compound	space group	system	method	remark	result
amorphous InGaZnO4 (cooled at 3 K/ps)	-	H atom (neighbours Zn at 1.83 Å (which has 4 O); nearest O at 2.16 and 2.39 Å) with the most spin in its sphere at interstitial H (charge 0; as H on metal; nearest metals Zn at 1.8 Å, Ga at 2.2 Å, Zn at 2.4 Å, Zn at 2.6 Å and Ga at 2.7 Å)	HSE06 on r2SCAN geometries	a learned potential made the glass; this form is never the stable one in HSE06	s-projected atomic spin population (PAW sphere) 0.271 electrons
titanium aluminide	P4/mmm, #123	anti-site disordering, S_LRO = 0.00, versus 1 for the ordered crystal and 0 for random site occupancy, static ions, orientational average	LDA + Kubo-Greenwood on PBEsol geometries	not checked against measurements	residual (zero-temperature) resistivity 152 μΩ cm
the reaction AlH2I* → AlHI* + H* on Al/Rh-terminated RhAl(110)	-	-	optB88-vdW//rev-vdW-DF2	the same calculation in rev-vdW-DF2 missed its lab check; a bond is so stretched that an adsorbate may be little more than its pieces	activation barrier relative to the adsorbed reactant 0.02 eV
wurtzite aluminum nitride	-	defect pair of a boron substitutional on aluminum and a silicon substitutional on aluminum, lowest-energy structure taken separately for each charge	HSE06	it may have changed its form; a charge isn't stable at this strain; not checked against measurements	(+1/0) charge transition level above the VBM at -2% biaxial strain in the (001) plane 5.389 eV
gaseous BMe(OEt)	-	name: ethoxo(methyl)boron	ωB97M-V//ωB97X-D3(BJ)	-	B 2p AO contribution to the excess-electron MO (optimized anion) 41 %; B 2s AO contribution to the excess-electron MO (optimized anion) 26 %; H 1s AO contribution to the excess-electron MO (optimized anion) 7 %; O 2p AO contribution to the excess-electron MO (optimized anion) 4 %; portion of the geometry-optimised anion's extra-electron orbital falling outside the shells occupied in the free atoms 15 %; r.m.s. radius of the attached electron's orbital in the geometry-optimised anion 2.0 Å
bare W(110)	-	Cl atom (bonded to 3 W of the surface; one of 2 alike) of reacted Cl2 (split into 2 × Cl (on W)), coverage 0.88 per nm²	r2SCAN+rVV10	other products may be lower	d_min(Cl_ads–W_surf) 2.48 Å; longest Cl–W(surf) bond length 2.57 Å; height above the topmost non-hydrogen atom of the adsorbate-free surface 1.9 Å
O interstitial in amorphous In-Ga-Zn-O (In:Ga:Zn = 5:1:6)	-	at a site where it rests at charge 0 as a peroxide ion, with O bonded to In at 2.17 Å, Zn at 2.21 Å, In at 2.55 Å, and O bonded to In at 2.13 Å, In at 2.38 Å, In at 2.41 Å	HSE06	a learned potential made the glass; not checked against measurements, and a related check on crystals missed; the RPA puts such levels lower in energy; one site in one model	E_c − ε(0/2−) 0.50 eV
the reaction COOH* → CO2* + H* on Si-terminated NiSi2(111)	-	-	optB88-vdW//rev-vdW-DF2	not checked against measurements	reaction energy for separately adsorbed reactants and products -0.30 eV
β-Si3N4(0001) with 6.0 OH and 6.0 NH per nm², carrying the product of O-H* + Ru(tmm)(CO)3 → O-Ru(CO)3(tmm·H)*	-	reaction Ru(CO)3(tmm·H)* + H2 → RuH(CO)3* + tmm·H2, 1.50 nm² cell, gas at 10 Pa	transition-state theory on HSE06-D3(BJ)//r2SCAN+rVV10	not checked against measurements; the slab has a lower form; with estimated vibrations	log10 of the net rate per site in s⁻¹ at 150 °C, for this reaction in the absence of competing ones -10.5; log10 of the net rate per site in s⁻¹ at 250 °C, for this reaction in the absence of competing ones -8.0; log10 of the net rate per site in s⁻¹ at 350 °C, for this reaction in the absence of competing ones -6.2; log10 of the net rate per site in s⁻¹ at 450 °C, for this reaction in the absence of competing ones -5.0
initially clean rutile TiO2(110) with 1.7 O atoms per nm² each replaced by 2 F atoms	-	1.15 nm² surface cell	rev-vdW-DF2//r2SCAN+rVV10	a rebuilt layer, which a real surface needn't reach; sensitive to the slab's thickness	modification-induced vacuum level shift, measured against the potential deep inside the slab 0.60 eV
Y + Xe system (two neutral atoms in free space)	-	lowest electronic state found, relative to the separated-atom limit	scalar-relativistic Hartree-Fock	not checked against measurements	pair potential V(r) at r = 0.35 Å 8261.6 eV; pair potential V(r) at r = 0.4 Å 5668.8 eV; pair potential V(r) at r = 0.45 Å 4063.3 eV; pair potential V(r) at r = 0.5 Å 3025.2 eV; pair potential V(r) at r = 0.6 Å 1765.6 eV; pair potential V(r) at r = 0.7 Å 1047.0 eV
thermal ALD of molybdenum films on Mo(110) from MoOCl3, with B2H6 as the second reactant	-	doses: 10 Pa for 2 s then 100 Pa for 10 s, with 5 s purges	a mean-field microkinetic model on optB88-vdW//rev-vdW-DF2 (worse than guessing on published processes)	this model missed its lab check; self-limited growth, with solid MoB favoured	net Mo gain per ALD cycle at a substrate temperature of 200 °C 9.5 atoms/nm²
gas-phase dissociative electron attachment e⁻ + ZrCp(OH) → ZrCp + OH⁻	-	-	B2GP-PLYP-D3(BJ)//ωB97X-D3(BJ)	not checked against measurements; a ground state's spin is unsure	thermochemical reaction threshold ΔE(0 K) 4.08 eV
hydroxyl-covered monoclinic HfO2(-111) with OH densities of 2.3 nm⁻² (terminal) and 2.3 nm⁻² (bridging)	-	surface Hf atom (bonded to 6 O, and to O of the adsorbate; 1.8 Å below the adsorbate-free surface's top heavy atom; one of 2 alike) beside reacted EtCOOH (split into C3H5O2 (on Hf) and H (on O)), areal coverage of 0.76 per square nanometer	r2SCAN on r2SCAN+rVV10 geometries	other products may be lower	ground-state partial charge on Hf from Bader analysis 2.67 e; final-state Bader charge of Hf, including the core-hole charge 2.82 e
diamond cubic silicon	Fd-3m, #227	defect pair of substitutional antimony and substitutional selenium, spin-polarized, total moment 0 μB at charge state +1 and 1 μB at charge state 0	HSE06	it has rearranged away from the named sites; such energies were too low in their lab check	vertical luminescence energy for conduction-band electron capture, initial defect charge +1 0.07 eV; vertical photoionisation energy for electron release from charge state 0 0.15 eV; vertical emission energy for radiative capture of a hole by the defect in charge state 0 0.99 eV; vertical optical transition energy for hole ionization at q = +1 1.07 eV
Cl interstitial in amorphous In-Ga-Zn-O (In:Ga:Zn = 10:1:1)	-	charge -1, as a chloride ion, with Cl bonded to In at 2.65 Å, In at 2.69 Å, In at 2.99 Å, In at 3.00 Å	r²SCAN	a learned potential made the glass	ω_max of the defect (harmonic, host fixed) 230 1/cm; QTAIM charge of that Cl atom -0.70 e